First-principles data

According to r²SCAN with HSE06 band edges, Pt₂Ge on Si(111) has an n-SBH of 1.00 eV and a p-SBH of 0.12 eV.